DFT results

* BaPbSi$_{2}$O$_{6}$ (010) (Cmcm), Ba termination above 4 O, from the bulk band edges: DFT-r2SCAN ionisation energy 4.70 eV
* β-AgGaO$_{2}$ (110), Ag termination above Ag and O, from the bulk band edges: DFT-r2SCAN ionisation energy 5.63 eV
* Rb$_{4}$CaBr$_{6}$ (11-20) (R-3c), 2 Rb termination above 2 Br, from the bulk band edges: DFT-HSE06 ionisation energy 6.56 eV
* ordered Sn$_{0.5}$Ge$_{0.5}$O$_{2}$ (100) (Cmmm), O termination above SnGeO$_{2}$, from the bulk band edges: DFT-HSE06 ionisation energy 9.60 eV
* C$_{6}$H$_{6}$O$_{4}$ (10-1) (P2$_{1}$/m), O (out of CO$_{2}$) termination above O, H, CO (out of CO$_{2}$) and C$_{2}$H, from the bulk band edges: r²SCAN+rVV10 ionisation energy 7.64 eV
* Bi2PdO4 (P4/ncc), (111) surface, ending in half a plane of Bi over O, O, BiPdO, O, half a plane of Bi and O, from the bulk band edges: DFT-HSE06 ionisation energy 4.37 eV
* BaIn$_{2}$P$_{2}$ (10-10) (P6$_{3}$/mmc), In (out of InP) termination above P (out of InP) and Ba, from the bulk band edges: DFT-HSE06 ionisation energy 2.67 eV
* YOF (101) (Pnma), Y termination above F, from the bulk band edges: DFT-r2SCAN ionisation energy 6.04 eV